r2SCAN on rescaled RPBE geometries run on Fe (Im-3m), interstitial Cl, ferromagnetic, most stable site, Cl taken from Cl2 gas (remark: not checked against measurements; the small cell strains the interstitial, raising its energy; this functional tends to overestimate metals' moments) finished: solution energy E_sol excluding zero-point energy = 3.75 eV, solution energy including RPBE zero-point energy = 3.80 eV
LAK on r2SCAN geometries run on amorphous In-Ga-Zn oxide (In:Ga:Zn = 10:1:1), O atom (bonded to 3 In and 1 Zn; 3.24 Å from the defect) at interstitial H (charge +1; as a hydroxyl; nearest metals In at 2.5 Å, In at 2.6 Å, In at 2.6 Å, In at 2.8 Å and In at 3.1 Å) (remark: such values missed their lab check; a learned potential made the glass; includes a lasting rearrangement of the glass) finished: C_Q(¹⁷O) = 1.95 MHz
B3LYP-D4/C-PCM run on second saddle point for aqueous scission of the Si-N bond in Si(NH2)F2-NHSiH3 by OH⁻ in the presence of N(CH3)4⁺ (silicon nitride cluster model), 3 further explicit waters, etchant at 1 mol/L, its parts already together, associative path; at this point: H transfer finished: length of the Si–N bond to the leaving group = 1.945 Å, abs(ν_imag) = 979 cm-1
r2SCAN ΔSCF run on 4H-SiC (P63mc), O on C's site next to Ti on Si's site, 4H polytype, charge 0, on the C site with 4 Si at 1.88 to 1.90 Å and the Si site with 4 C at 1.88 to 1.89 Å, atom: O with 2 Si at 1.69 Å and 1 Ti at 2.10 Å, part of the defect (remark: such values missed their lab check; the ground state's spin is unsure) finished: O 1s binding energy minus that of oxygen substituting for carbon in charge state +2 = -2.24 eV, O 1s BE shift due to initial-state effects, relative to the O-on-C defect at q = +2 = -2.92 eV, final-state contribution to the O 1s core-level shift relative to O on the C site in charge state +2 = 0.68 eV
r²SCAN run on monoclinic ZrO2 (P21/c), La on Zr's site next to N on O's site, charge 0, at a 4-fold site of O, C1 symmetry, atom: the defect's N, with 1 O, 3 Zr and 1 La as neighbours finished: Einstein frequency along the stiffest axis (all other atoms fixed) = 674 cm-1, Einstein wavenumber along the intermediate principal axis (all other atoms fixed) = 646 cm-1, ν̃_E (softest axis, all other atoms fixed) = 438 cm-1
HSE06-D3(BJ)//r2SCAN+rVV10 run on α-cristobalite SiO2(101) surface with 4.9 single silanol groups/nm², reaction O-W(NtBu)2(NMe2)* + NH3 → O-W(NtBu)2(NH2)* + HNMe2 (co-reactant's ligand exchange; following O-H* + W(NtBu)2(NMe2)2 → O-W(NtBu)2(NMe2)* + HNMe2; the grafted W is bonded to one O of the surface), calculated in a cell of 1.63 square nanometers finished: calculated pre-reaction bandgap of the thin slab with surface states included = 5.08 eV, vacuum-referenced highest occupied level of the unreacted slab = -6.15 eV, energy of the slab's lowest unoccupied state relative to the vacuum level before reaction = -1.07 eV, calculated HOMO–LUMO gap of the thin slab after reaction (including surface states, any gaseous by-product removed) = 5.17 eV, highest occupied level of the slab relative to the vacuum level after the reaction and removal of any gaseous product = -6.54 eV, slab ε_LUMO referenced to the vacuum level (after the step, any evolved gas removed) = -1.37 eV
r2SCAN with a full core hole run on In-Ga-Zn oxide (amorphous, 2:1:2 metal atomic ratio), O atom (neighbours Ga at 1.85 Å (which has 4 O), Ga at 1.85 Å (4 O), In at 2.31 Å (5 O); 2.44 Å from the defect) at an O vacancy (charge 0; the missing O was bonded to 2 In and 2 Ga; nearest metals In at 1.9 Å, Ga at 2.1 Å, Ga at 2.2 Å, In at 2.4 Å and Zn at 2.9 Å), broadened by 1 eV, energy scale aligned to the experimental peak of ZnO (remark: such values missed their lab check; a learned potential made the glass; it may ionize in a larger cell) finished: O K-edge absorption threshold (taken at a cross-section of 0.25 Mb) = 531.67 eV, absorption-weighted mean photon energy ⟨E⟩ at the O K edge from 528 to 548 eV = 538.69 eV, O K-edge XANES peak energy (peak 1 of 4) = 533.2 eV, energy position of oxygen K-edge XANES peak 2 of 4 = 536.2 eV, O K-edge absorption peak energy (3rd of 4 peaks) = 543.3 eV, position of the 4th of 4 absorption peaks at the O K edge = 546.4 eV
r²SCAN run on an extra O atom in amorphous Ni50Ta50, mean over cells, without zero-point energy (remark: not checked against measurements; the glass itself settled at a site, which makes this unsure; a most stable site has a host atom moved to another place, and a lower one may have been missed; a learned potential made the glass) finished: incorporation energy per atom at the most stable site (triplet O2 gas reference) = -4.01 eV
r²SCAN run on a Ga dangling bond (backed by three N) with added Cl near the interface of SiO2 on the polar faces of GaN, 0.6 Å into the GaN from interface 1, the Ga face, (0001), of GaN against SiO2 (remark: one site in one model; shallow levels aren't counted; a lower structure may be missing; the passivant doesn't stay bonded at the defect; the defect moves or rebonds away from this site) finished: stable charge state across the GaN band gap = 0.00 e
PBEsol on rescaled r2SCAN geometries run on niobium metal (#229), freestanding 1.17 nm (110) film, 5 atomic layers thick, top surface covered by an ordered hydrogen overlayer at 6.4 atoms nm⁻² (remark: not checked against measurements) finished: adsorption energy per H atom relative to ½ H2 (negative = bound, no ZPE) = -1.04 eV
HSE run on wurtzite aluminum nitride (#186), O_N–Sc_Al pair, charge 0, spin 1/2, about C1 symmetry, nucleus: Al with 4 N at 1.87 to 1.90 Å, 5.28 Å from the atom with the most spin (remark: the isotropic part lacks core polarization) finished: isotropic ²⁷Al HFCC = 29.5 MHz, ²⁷Al anisotropic hyperfine constant b (A∥ = a + 2b) = 1.47 MHz
r²SCAN run on amorphous oxide of In and Zn in the atomic ratio 2:1, O atom (bonded to 2 In and 2 Zn; 2.88 Å from the defect) at an O vacancy holding one H (charge -1; as H on metal; the missing O was bonded to 3 In; nearest metals In at 1.8 Å, In at 2.0 Å, In at 3.0 Å, In at 3.5 Å and Zn at 3.5 Å) (remark: such values missed their lab check; a learned potential made the glass; it may ionize in a larger cell; metals trap two of the electrons, and in HSE06 such forms are almost never as stable as charge +1; includes a lasting rearrangement of the glass; the sign means little, as η is near 1) finished: C_Q(¹⁷O) = -2.33 MHz, electric field gradient asymmetry parameter = 0.94
ωB97M-V/C-PCM//B3LYP-D4 run on cleavage by F⁻ with NH4⁺ of the Si–O bond of Si(NH2)3–OSiH3, a silicon oxynitride cluster, in aqueous medium, with 3 extra water molecules treated explicitly, 1 mol L⁻¹ preassembled etchant, via an associative pathway (remark: this method missed its lab check) finished: ΔG(separated reactants → adduct IM3) at 25 °C = -22.8 kJ mol⁻¹, G_rel of the 4th TS (Si–O bond-breaking step, 25 °C, separated reactants as reference) = 40.3 kJ mol⁻¹, Gibbs free energy of the product complex relative to the separated reactants at 25 °C = -0.5 kJ mol⁻¹
r2SCAN+rVV10 run on C (P63/mmc), (11-20) surface, graphitic structure, 16.0 Å slab, relaxed in the 1×1 cell, cut between atomic planes 1.23 Å apart, for the C atom 0.91 Å below the outermost atom (remark: may depend on the slab's thickness; the clean faces are a reconstruction, which may need heat to form) finished: outward relaxation relative to the bulk-terminated position = -0.04 Å, displacement parallel to the surface from the ideal bulk site = 0.29 Å, Bader effective charge Q = 0.02 e, d_min(C-C) = 1.405 Å
r²SCAN run on molybdenum phosphide (#187), free-standing [2-1-10] NW (diameter 1.21 nm), 26 atoms/cell, cell formula Mo13P13 (remark: magnetic here, unlike the bulk, perhaps spuriously; functionals differ widely on its moments; another spin state competes; another spin state is nearly tied, and may conduct very differently) finished: Fermi-level DOS per atom = 0.422 states/(eV atom)
LDA run on AbC AcB-stacked antiparallel heterobilayer of MgCl2 on HfS2, stacking listed bottom to top, anions in uppercase, layers strained to a common in-plane lattice constant (remark: not checked against measurements) finished: VBM relative to the vacuum level above = -6.287 eV, E_CBM w.r.t. the vacuum above the top surface = -5.329 eV
optB86b-vdW run on monolayer HfSSe on monolayer HfSe2, S-Hf-Se from the bottom, in AbC CbA stacking, stacking listed bottom to top, anions in uppercase, layers strained to a common in-plane lattice constant (remark: not checked against measurements; sensitive to the choice of valence shells) finished: ΔE vs. AbC AcB stacking = 62.76 meV per unit cell, d_int (distance between the layers' facing atomic planes) = 3.560 Å
r²SCAN run on Y:HfO2 (polar Pca2_1, 12.5% cation substitution, dopants clustered on adjacent sites, compensating vacancies on 3.12% of O sites), σ = 0, Hf28Y4O62 cell, uniform +P → tetragonal → −P switching (remark: not checked against measurements) finished: energy barrier for polarization reversal = 37.1 meV per formula unit, ΔE between final and initial polarization states, E_final − E_initial, with dopants kept on their original sites = 16.5 meV per formula unit
ωB97X-D3(BJ) run on protolytic elimination of HI from SiH2IOH + H2O to form SiH2(OH)2 in the gas phase finished: newly formed Si–O bond distance in product 1 = 1.65 Å, Si–O Mayer bond order in the first product (new bond) = 1.20, q_Hirshfeld(Si) in product 1 = 0.46 e, new H–I bond length in the second product = 1.61 Å, Mayer's bond order for the new hydrogen-iodine bond in the second-listed product = 0.99
transition-state theory on PBEsol run on single Pt atom adsorbed at the B step edge (triangular microfacet) of Ru(0001) (remark: the same calculation in r2SCAN+rVV10 missed its lab check on barriers) finished: rate constant k(25 °C) per path for descent of the step by hopping = 36000 s⁻¹, rate constant k(100 °C) per path for descent of the step by hopping = 1.2e+06 s⁻¹, rate constant k(250 °C) per path for descent of the step by hopping = 6.3e+07 s⁻¹, rate constant k(400 °C) per path for descent of the step by hopping = 5.7e+08 s⁻¹
r2SCAN+rVV10 run on 2-atom Al cluster on bare C54-TiSi2(001), lowest-lying isomer found, unreacted with the support (remark: this method missed its lab check; the thin slab distorts; the surface is metastable, as it has a lower form) finished: formation energy per metal atom (reference: bulk metal) = 0.05 eV, mean adsorption energy per atom relative to free atoms (positive = exothermic) = 3.69 eV
r²SCAN run on wurtzite gallium(III) nitride (#186), O_i, charge -2, C3v symmetry, further mode above the host's phonon bands: the 2nd highest of 2, largest on an N with 4 Ga as neighbours finished: harmonic vibrational frequency = 852 cm-1
r2SCAN on HSE06 geometries run on monoclinic hafnia (#14), N_O–Sc_Hf pair, charge +1, spin 1/2, on the O site with 3 Hf at a mean 2.08 Å, about C1 symmetry, nucleus: Hf with 7 O at 2.07 to 2.26 Å, 3.1 Å from the atom with the most spin finished: local spin population from Voronoi analysis = 0.007 electrons
RPBE run on Nb diffusion along the coincidence interface of Mo(110) with Ti-terminated TiN(111), 14:13 heterointerface supercell, azimuthal angle 0.8°, misfit strain of 0.2% and -2.7% accommodated in TiN (remark: the same calculation in r2SCAN missed its lab check; an idealized interface) finished: segregation energy relative to the most stable site in bulk Mo (negative = favourable) = 0.08 eV